A surface Zn atom (bonded to 3 O, and to F of the adsorbate; 1.6 Å below the adsorbate-free surface's top heavy atom; one of 2 alike) beside reacted ClF3 (split into ClF2 (on In and O) and F (on Zn)) on bare amorphous InGaZnO4 (coverage 0.86 per nm²) was studied in r²SCAN+rVV10 (remark: one small patch, and a learned potential made the glass; other products may be lower), where its shortest bond length Zn-O equals 1.95 Å, its longest bond length Zn-O equals 2.03 Å and its bond length Zn-F (to the adsorbate) equals 1.96 Å. A surface Zn atom (bonded to 3 O, and to Cl of the adsorbate; 0.1 Å below the adsorbate-free surface's top heavy atom) beside the adsorbed product of the step MoO2Cl2 → MoO2Cl* + Cl* on adsorbate-free wurtzite-type ZnO(10-10) (θ = 0.75 nm⁻²) was studied in r²SCAN+rVV10 (remark: the product may have lower forms), where its shortest bond length Zn-O equals 1.85 Å, its longest bond length Zn-O equals 2.01 Å and its bond length Zn-Cl (to the adsorbate) equals 2.35 Å.